Simulation summary

formula	space group	system	theory	remark	result
orthorhombic CoPtNi	Imm2, #44	-	GGA-PBEsol	-	theoretical bandgap 0.00 eV
rhombohedral LiScPb₂O₆	R3, #146	+1.6% [112̄0] uniaxial strain	GGA-PBEsol	-	total energy per atom referenced to zero strain 1.404 meV/atom; axial stress under uniaxial loading (tensile positive) 2.260 GPa
MgScNS	P4/mmm	-	GGA-PBEsol	without LO-TO splitting	ω_max(Γ) 468 cm-1
BaAgAl	P4/nmm	on the lattice of BaAgSn	SOGGA	-	electronic density of states near the Fermi level (within about 0.2 eV) 0.973 states/eV per atom